DFT results

With DFT (PBE), we obtain for the (110) surface of HfGeTe4 (Cmc21) (11.5 Å film) an electron affinity χ of 4.2 eV.

With DFT (PBEsol), we obtain for a NbVO4(110) slab (I41md) (4.7 Å film) a surface energy of 1.1 J/m^2.

With hybrid DFT (HSE06), we obtain for a two-dimensional (2D) nanosheet of Si3AsP2 (remark: doubtful: it includes the strain energy of another functional's geometry) a mixing energy relative to isostructural SiP and SiAs sheets of 4.833 meV atom⁻¹.

Calculations on a SnSi2Ge3(11-20) slab (P3m1) (6.1 Å film, hydrogen-capped) with DFT (r2SCAN) yield a surface energy referenced to the bulk and molecular H2 of 0.208 J/m^2.

Calculations on ordered Hf0.5Zr0.25Ti0.25N (Cmmm) with DFT (PBE) yield a heat of formation of -1.7 eV per atom.

With DFT (LDA), we obtain for the (111) surface of fluorite-type CoSi2 (Fm-3m) (18.6 Å film) a density of states N(E) averaged over approximately E_F ± 0.2 eV of 0.485 states/eV per atom.

Calculations on the (110) surface of InLiO (P4/mmm) (8.6 Å film) with DFT (PBE) yield a surface energy of 0.4 J/m^2.

With DFT (r2SCAN), we obtain for a MnCoPdNi(110) slab (Pmm2) (4.2 Å film) a workfunction of 4.7 eV.

Calculations on Ta substituting for V in VCoSb (F-43m) (1 in 8) with vdW-DF-cx (remark: doubtful) yield a density of states N(E) averaged over approximately E_F ± 0.4 eV of 0.939 states/eV per atom and a spin polarization ratio near the Fermi energy of 85.66 %.

Calculations on the (110) facet of zircon (ZrSiO4) (7.0 Å film) with DFT (LDA) yield an electron affinity χ of 3.8 eV.

With HSEsol, we obtain for a HfVO4(010) slab (Cmmm) (6.6 Å film) (remark: doubtful: this k-mesh is coarse for a metal) an electron affinity χ of 4.9 eV.

With PET-OMat-S+D3(BJ) (machine-learned potential), we obtain for ordered Al0.375In0.625P0.25As0.25Sb0.5 (Cm) a polycrystalline shear modulus in the Voigt-Reuss-Hill approximation of 25.61 GPa, a polycrystalline Young's modulus (Hill) of 66.34 GPa, a highest Γ-point phonon frequency of the simulation cell of 352.8 cm⁻¹ and a mixing energy relative to In4PAsSb2 and Al4PAsSb2 in the Pm structure of 21.96 meV atom⁻¹.

Calculations on S_N (next to 2 Al and 4 Sc) in YSc2AlN4 (Pmmm) (1 in 16) with SevenNet-0 (machine-learned potential) yield a substitution energy of 0.8 eV.

With MEAM (force field), we obtain for Mn2FeCo (Immm) a B_0 of 170 GPa.

Calculations on Ga2Al2Sb3As (Fmm2) with DFT (PBEsol) yield a calculated density of 4.818 g/cm^3, a mean NN distance of 2.544 Å, an a-axis lattice constant of 8.522 Å, a b lattice parameter of 8.524 Å, a unit cell dimension c of 12.03 Å and an avg. distance from Sb to its 4 NNs of 2.651 Å.

Calculations on Ti4CN (C2/m) with DFT (PBE) yield an a-axis lattice constant of 9.842 Å, a b lattice parameter of 4.196 Å, a unit cell dimension c of 8.391 Å, a calculated density of 4.608 g/cm^3, a mean NN distance of 2.075 Å and a β (conventional cell) of 115.2 deg.

With DFT (PBEsol), we obtain for a FeCo5(11-20) slab (P-6m2) (4.9 Å film) a surface energy of 2.9 J/m^2.

Calculations on Zr3SnC4 (P-43m) with PET-OMAD-S (machine-learned potential) yield a volume of 16 Å3/atom.

Calculations on ordered Ba0.5Ca0.5WO4 (I-4) with optB86b-vdW (remark: doubtful: it includes the strain energy of another functional's geometry) yield a heat of formation of -2.8 eV per atom.

With revPBE, we obtain for a neutral P-on-Al antisite in GaAlP2 (P-4m2) (32-atom cell, from the pure elements) (remark: doubtful: it includes the strain energy of another functional's geometry) a defect formation energy of 3.2 eV.

With MACE-MPA-0 (machine-learned potential), we obtain for O_i^{0} in ω-Ti (36-atom cell, from the pure elements) a defect formation energy of -5.9 eV.

With MS2, we obtain for In_Ge (4-fold site) in cubic spinel Ge3N4 (16.7% In) a total spin magnetic moment of the cell of 1 Bohr magnetons and a maximum atom-resolved spin moment of 0.079 Bohr magnetons.

Calculations on a film with its surfaces parallel to the (111) planes of Co (about 8 Å thick) with DFT (LDA) yield a workfunction of 5.3 eV.

Calculations on a two-dimensional (2D) nanosheet of Mg4H2O5 (P-3m1) (2 layers) with r2SCAN+rVV10 yield an electron effective mass of 0.92 m0.